Compound & Symmetry & Method & Result \\
\hline
Ni2BiS & Pmma, no. 51 & r2SCAN+rVV10 & unscreened plasma energy of the conduction electrons 3.32 eV; minimum Drude plasma frequency over polarization directions 2.05 eV; energy of the lowest plasmon mode 19.73 eV; solar-weighted absorptance of an optically thick sample 51 %; daylight transmittance of a 10 nm film 30 %; energy width ΔE of the hyperbolic window 0.27 eV \\
Pd8Ga & I4/mmm, no. 139 & r2SCAN & unscreened plasma energy of the conduction electrons 5.79 eV; minimum Drude plasma frequency over polarization directions 5.57 eV; quasi-static Q_LSPR (−ε1/ε2) at 633 nm 0.79; solar-weighted absorptance of an optically thick sample 28 %; daylight transmittance of a 10 nm film 26 %; energy width ΔE of the hyperbolic window 0.00 eV \\
Zr2Co & Cmcm, no. 63 & r2SCAN & unscreened plasma energy of the conduction electrons 3.86 eV; minimum Drude plasma frequency over polarization directions 3.25 eV; energy of the lowest plasmon mode 16.76 eV; solar-weighted absorptance of an optically thick sample 40 %; daylight transmittance of a 10 nm film 17 %; energy width ΔE of the hyperbolic window 0.00 eV \\
ordered Hf0.5Ti1.5Rh & P4mm, no. 99 & r2SCAN & unscreened plasma energy of the conduction electrons 3.77 eV; minimum Drude plasma frequency over polarization directions 3.11 eV; energy of the lowest plasmon mode 9.76 eV; solar-weighted absorptance of an optically thick sample 40 %; daylight transmittance of a 10 nm film 15 %; energy width ΔE of the hyperbolic window 0.00 eV \\
ordered Hf0.75Ti0.25N & Pm-3m, no. 221 & r2SCAN & unscreened plasma energy of the conduction electrons 7.48 eV; minimum Drude plasma frequency over polarization directions 7.14 eV; energy of the lowest plasmon mode 3.14 eV; photon-energy span of the clear window above the plasmon 0.00 eV; quasi-static Q_LSPR (−ε1/ε2) at 633 nm 5.0; solar-weighted absorptance of an optically thick sample 14 % \\
Sc2IrCu & P4/mmm, no. 123 & r2SCAN & unscreened plasma energy of the conduction electrons 5.07 eV; minimum Drude plasma frequency over polarization directions 4.61 eV; energy of the lowest plasmon mode 12.96 eV; quasi-static Q_LSPR (−ε1/ε2) at 633 nm 0.31; solar-weighted absorptance of an optically thick sample 43 %; daylight transmittance of a 10 nm film 43 % \\
Ba2In2As2P & C2/m, no. 12 & r2SCAN+rVV10 & unscreened plasma energy of the conduction electrons 2.07 eV; minimum Drude plasma frequency over polarization directions 1.33 eV; energy of the lowest plasmon mode 11.28 eV; solar-weighted absorptance of an optically thick sample 68 %; daylight transmittance of a 10 nm film 45 %; energy width ΔE of the hyperbolic window 0.09 eV \\
CoPd3 & Pm-3m & r2SCAN & unscreened plasma energy of the conduction electrons 6.26 eV; energy of the lowest plasmon mode 7.73 eV; quasi-static Q_LSPR (−ε1/ε2) at 633 nm 0.56; solar-weighted absorptance of an optically thick sample 30 %; daylight transmittance of a 10 nm film 20 %; mean imaginary part of the interband dielectric function from 800 to 2500 nm 36 \\
TiTa3Mo4 & P4/mmm & r2SCAN & unscreened plasma energy of the conduction electrons 7.61 eV; energy of the lowest plasmon mode 11.11 eV; quasi-static Q_LSPR (−ε1/ε2) at 633 nm 0.14; solar-weighted absorptance of an optically thick sample 33 %; daylight transmittance of a 10 nm film 26 %; energy width ΔE of the hyperbolic window 0.00 eV \\
ZrNiIn & Pmma, no. 51 & r2SCAN & unscreened plasma energy of the conduction electrons 2.63 eV; minimum Drude plasma frequency over polarization directions 1.10 eV; energy of the lowest plasmon mode 14.50 eV; solar-weighted absorptance of an optically thick sample 45 %; daylight transmittance of a 10 nm film 18 %; energy width ΔE of the hyperbolic window 0.16 eV \\
TaNbIrPd & Pmmm & r2SCAN & unscreened plasma energy of the conduction electrons 6.66 eV; minimum Drude plasma frequency over polarization directions 6.51 eV; energy of the lowest plasmon mode 13.60 eV; quasi-static Q_LSPR (−ε1/ε2) at 633 nm 0.01; solar-weighted absorptance of an optically thick sample 35 %; daylight transmittance of a 10 nm film 14 % \\
Ta4WRh & P4/mmm, no. 123 & r2SCAN & unscreened plasma energy of the conduction electrons 5.36 eV; minimum Drude plasma frequency over polarization directions 4.29 eV; energy of the lowest plasmon mode 22.61 eV; quasi-static Q_LSPR (−ε1/ε2) at 633 nm 0.27; solar-weighted absorptance of an optically thick sample 36 %; daylight transmittance of a 10 nm film 19 % \\
Ca8NiCu2 & C2/m & r2SCAN+rVV10 & unscreened plasma energy of the conduction electrons 2.63 eV; minimum Drude plasma frequency over polarization directions 2.21 eV; energy of the lowest plasmon mode 5.05 eV; quasi-static Q_LSPR (−ε1/ε2) at 633 nm 1.3; solar-weighted absorptance of an optically thick sample 29 %; daylight transmittance of a 10 nm film 54 % \\
HfNb2In & P4/mmm, no. 123 & r2SCAN & unscreened plasma energy of the conduction electrons 4.30 eV; minimum Drude plasma frequency over polarization directions 3.74 eV; energy of the lowest plasmon mode 17.21 eV; solar-weighted absorptance of an optically thick sample 40 %; daylight transmittance of a 10 nm film 18 %; energy width ΔE of the hyperbolic window 0.00 eV \\
SnNb3S6 & P6322 & r2SCAN & unscreened plasma energy of the conduction electrons 2.26 eV; minimum Drude plasma frequency over polarization directions 0.72 eV; energy of the lowest plasmon mode 0.82 eV; photon-energy span of the clear window above the plasmon 0.70 eV; solar-weighted absorptance of an optically thick sample 65 %; daylight transmittance of a 10 nm film 38 % \\
GaSn & Cmcm & r2SCAN & unscreened plasma energy of the conduction electrons 9.26 eV; minimum Drude plasma frequency over polarization directions 8.76 eV; energy of the lowest plasmon mode 13.54 eV; quasi-static Q_LSPR (−ε1/ε2) at 633 nm 1.3; solar-weighted absorptance of an optically thick sample 14 %; daylight transmittance of a 10 nm film 10 % \\
CaRuGa & P4/nmm, no. 129 & r2SCAN & unscreened plasma energy of the conduction electrons 3.59 eV; minimum Drude plasma frequency over polarization directions 2.72 eV; energy of the lowest plasmon mode 11.97 eV; solar-weighted absorptance of an optically thick sample 57 %; daylight transmittance of a 10 nm film 30 %; energy width ΔE of the hyperbolic window 0.00 eV \\
CaLaCu2 & Amm2 & r2SCAN & unscreened plasma energy of the conduction electrons 3.63 eV; minimum Drude plasma frequency over polarization directions 2.50 eV; energy of the lowest plasmon mode 11.16 eV; quasi-static Q_LSPR (−ε1/ε2) at 633 nm 0.66; solar-weighted absorptance of an optically thick sample 36 %; daylight transmittance of a 10 nm film 41 % \\
Nd5Si3C & P63/mcm, no. 193 & r2SCAN & unscreened plasma energy of the conduction electrons 1.64 eV; minimum Drude plasma frequency over polarization directions 1.00 eV; energy of the lowest plasmon mode 13.70 eV; solar-weighted absorptance of an optically thick sample 54 %; daylight transmittance of a 10 nm film 30 %; energy width ΔE of the hyperbolic window 0.00 eV \\
Y2CoIrAl4 & Amm2 & r2SCAN & unscreened plasma energy of the conduction electrons 3.65 eV; minimum Drude plasma frequency over polarization directions 3.07 eV; energy of the lowest plasmon mode 15.42 eV; quasi-static Q_LSPR (−ε1/ε2) at 633 nm 0.02; solar-weighted absorptance of an optically thick sample 44 %; daylight transmittance of a 10 nm film 27 % \\
YCo2Si4 & Pnma & r2SCAN & unscreened plasma energy of the conduction electrons 3.23 eV; minimum Drude plasma frequency over polarization directions 1.61 eV; energy of the lowest plasmon mode 19.06 eV; solar-weighted absorptance of an optically thick sample 50 %; daylight transmittance of a 10 nm film 19 %; energy width ΔE of the hyperbolic window 0.00 eV \\
BiNiSe & P3m1, no. 156 & r2SCAN+rVV10 & unscreened plasma energy of the conduction electrons 5.17 eV; minimum Drude plasma frequency over polarization directions 3.90 eV; energy of the lowest plasmon mode 8.08 eV; solar-weighted absorptance of an optically thick sample 39 %; daylight transmittance of a 10 nm film 18 %; energy width ΔE of the hyperbolic window 0.00 eV \\
LaMg3Pd & P21/m, no. 11 & r2SCAN & unscreened plasma energy of the conduction electrons 3.45 eV; minimum Drude plasma frequency over polarization directions 3.07 eV; energy of the lowest plasmon mode 9.85 eV; quasi-static Q_LSPR (−ε1/ε2) at 633 nm 0.75; solar-weighted absorptance of an optically thick sample 33 %; daylight transmittance of a 10 nm film 29 % \\
BaSrPdIn & R3m, no. 160 & r2SCAN+rVV10 & unscreened plasma energy of the conduction electrons 3.29 eV; minimum Drude plasma frequency over polarization directions 2.79 eV; energy of the lowest plasmon mode 6.41 eV; quasi-static Q_LSPR (−ε1/ε2) at 633 nm 0.80; solar-weighted absorptance of an optically thick sample 41 %; daylight transmittance of a 10 nm film 54 % \\